Simulation summary

Crystal  Symmetry  Method  Linear thermal expansion coefficient αc at 300 K calculated with r²SCAN+U [10⁻⁶/K]  experiment
2H-CuAlO2  P63/mmc  r²SCAN+U, quasi-harmonic to first order  2.2  CuAlO2 (delafossite, R-3m): linear thermal expansion coefficient = 4.1 10⁻⁶/K (along c)
Sr₆Ni₅O₁₅  R32  r²SCAN+U, quasi-harmonic to first order  9.1  -
CuRhO₂  P6₃/mmc  r²SCAN+U, quasi-harmonic to first order  3.4  -
FeSbO₄  Cmmm  r²SCAN+U, quasi-harmonic to first order  4.2  -